r2SCAN meta-GGA gives rubidium lithium cadmium fluoride (RbLi2Cd2F7) in I4/mmm a m*_DOS (electrons) of 0.52 mₑ, a N_C (300 K) of 9.5e+18 per cm³, an energy offset of the second conduction band from the first of 1.81 eV, an effective mass of holes of 1.1 mₑ, a density-of-states mass m_d* for holes of 3.5 mₑ and an effective density of states at the valence band edge at 300 K of 1.7e+20 per cm³.
r2SCAN meta-GGA predicts that hafnium cobalt rhodium antimonide (Hf2CoRhSb2) in Pm has a m*_DOS (electrons) of 1.6 mₑ, a N_C (300 K) of 5.1e+19 per cm³, an energy offset of the second conduction band from the first of 0.15 eV, an effective mass of holes of 0.78 mₑ, a density-of-states mass m_d* for holes of 1.3 mₑ and an effective density of states at the valence band edge at 300 K of 3.6e+19 per cm³.
r2SCAN+rVV10 predicts that C12H18N2O2 in C2/c has a m*_DOS (electrons) of 10 mₑ, a N_C (300 K) of 8.5e+20 per cm³, an energy offset of the second conduction band from the first of 0.00 eV, an effective mass of holes of 9.2 mₑ, a density-of-states mass m_d* for holes of 13 mₑ and an effective density of states at the valence band edge at 300 K of 1.2e+21 per cm³.
r2SCAN+U gives barium manganese fluoride in I4/mcm a m*_DOS (electrons) of 0.64 mₑ, a N_C (300 K) of 1.3e+19 per cm³, an energy difference from the first conduction band to the next with the same spin of 1.34 eV, an effective mass of holes of 11 mₑ, a density-of-states mass m_d* for holes of 15 mₑ and an effective density of states at the valence band edge at 300 K of 1.4e+21 per cm³.
r2SCAN+rVV10 predicts that Cu2InGaTe2Se2 in C2 has a m*_DOS (electrons) of 0.062 mₑ, a N_C (300 K) of 3.9e+17 per cm³, an energy offset of the second conduction band from the first of 1.30 eV, an effective mass of holes of 0.57 mₑ, a density-of-states mass m_d* for holes of 0.95 mₑ and an effective density of states at the valence band edge at 300 K of 2.3e+19 per cm³.
r2SCAN meta-GGA predicts that strontium zinc gallium sulfide (Sr5ZnGa6S15) in Ama2 has a m*_DOS (electrons) of 0.40 mₑ, a N_C (300 K) of 6.2e+18 per cm³, an energy offset of the second conduction band from the first of 0.37 eV, an effective mass of holes of 2.4 mₑ, a density-of-states mass m_d* for holes of 4.0 mₑ and an effective density of states at the valence band edge at 300 K of 2e+20 per cm³.
r2SCAN+rVV10 gives potassium thallium tin selenide (KTlSnSe2) in C2/m a m*_DOS (electrons) of 1.1 mₑ, a N_C (300 K) of 2.9e+19 per cm³, an energy offset of the second conduction band from the first of 0.67 eV, an effective mass of holes of 1.4 mₑ, a density-of-states mass m_d* for holes of 2.3 mₑ and an effective density of states at the valence band edge at 300 K of 8.7e+19 per cm³.
r2SCAN meta-GGA gives strontium palladium fluoride (SrPdF4) in I4/mcm a m*_DOS (electrons) of 3.7 mₑ, a N_C (300 K) of 1.8e+20 per cm³, an energy offset of the second conduction band from the first of 0.26 eV, an effective mass of holes of 13 mₑ, a density-of-states mass m_d* for holes of 14 mₑ and an effective density of states at the valence band edge at 300 K of 1.4e+21 per cm³.
r2SCAN meta-GGA predicts that beryllium zinc tin arsenide (BeZnSn2As4) in I-4 has a m*_DOS (electrons) of 0.097 mₑ, a N_C (300 K) of 7.6e+17 per cm³, an energy offset of the second conduction band from the first of 0.22 eV, an effective mass of holes of 0.32 mₑ, a density-of-states mass m_d* for holes of 0.78 mₑ and an effective density of states at the valence band edge at 300 K of 1.7e+19 per cm³.
r2SCAN+U predicts that CeTiF7 in P21 has a m*_DOS (electrons) of 10 mₑ, a N_C (300 K) of 8.5e+20 per cm³, an energy difference from the first conduction band to the next with the same spin of 0.00 eV, an energy of the opposite-spin conduction band minimum above the CBM of 0.03 eV, a density-of-states mass m_d* for holes of 29 mₑ and an effective density of states at the valence band edge at 300 K of 4e+21 per cm³.
r2SCAN+rVV10 predicts that In4AtBr3 in Cmmm has a m*_DOS (electrons) of 0.34 mₑ, a N_C (300 K) of 5.1e+18 per cm³, an energy offset of the second conduction band from the first of 0.08 eV, an effective mass of holes of 0.24 mₑ, a density-of-states mass m_d* for holes of 0.32 mₑ and an effective density of states at the valence band edge at 300 K of 4.5e+18 per cm³.
r2SCAN+U predicts that potassium manganese fluoride (K3Mn2F7) in I4/mmm has a m*_DOS (electrons) of 0.55 mₑ, a N_C (300 K) of 1e+19 per cm³, an energy difference from the first conduction band to the next with the same spin of 1.34 eV, an effective mass of holes of 38 mₑ, a density-of-states mass m_d* for holes of 26 mₑ and an effective density of states at the valence band edge at 300 K of 3.4e+21 per cm³.
r2SCAN+U predicts that Ba2Ni3Fe8Sb2O22 in C2/m has a m*_DOS (electrons) of 2.0 mₑ, a N_C (300 K) of 6.9e+19 per cm³, an energy difference from the first conduction band to the next with the same spin of 0.01 eV, an energy of the opposite-spin conduction band minimum above the CBM of 0.62 eV, an effective mass of holes of 1.6 mₑ and a density-of-states mass m_d* for holes of 2.2 mₑ.
r2SCAN meta-GGA gives calcium pyroantimonate in Fd-3m a m*_DOS (electrons) of 0.29 mₑ, a N_C (300 K) of 3.9e+18 per cm³, an energy offset of the second conduction band from the first of 4.13 eV, an effective mass of holes of 3.3 mₑ, a density-of-states mass m_d* for holes of 6.9 mₑ and an effective density of states at the valence band edge at 300 K of 4.6e+20 per cm³.
r2SCAN+rVV10 gives francium sodium scandium chloride (Fr2NaScCl6) in Fm-3m a m*_DOS (electrons) of 12 mₑ, a N_C (300 K) of 1.1e+21 per cm³, an energy offset of the second conduction band from the first of 0.00 eV, an effective mass of holes of 2.5 mₑ, a density-of-states mass m_d* for holes of 9.5 mₑ and an effective density of states at the valence band edge at 300 K of 7.3e+20 per cm³.
r2SCAN+U gives double perovskite Y2CoMnO6 a m*_DOS (electrons) of 2.9 mₑ, a N_C (300 K) of 1.2e+20 per cm³, an energy difference from the first conduction band to the next with the same spin of 0.00 eV, an energy of the opposite-spin conduction band minimum above the CBM of 0.88 eV, an effective mass of holes of 3.4 mₑ and a density-of-states mass m_d* for holes of 4.1 mₑ.